Calculated properties

- PtCu2Al2, (001) film, about 13 Å thick ({110} on the underlying tetragonal axes), with Ag for the outermost Cu: DFT (PBE) electron work function 3.69 eV
- Ca2NBr in R-3m, (11-20) surface, 5.5 Å film: HSE06@PBE calculated direct band gap 1.573 eV
- rhombohedral Al4C3 in R-3m: SevenNet-0+D3(BJ) (machine-learned potential) ΔEf -0.15 eV atom⁻¹; vs measured: formation enthalpy = -215.8 kJ/mol (298 K)
- monoclinic ordered Ge1.5Si1.5N4 in No. 6, carbon at the nitrogen position (site 1 of 8), doped with 12.5% carbon: DFT (PBE) calculated max. energy gap near EF 1.569 eV, calculated HOMO-LUMO gap 0.000 eV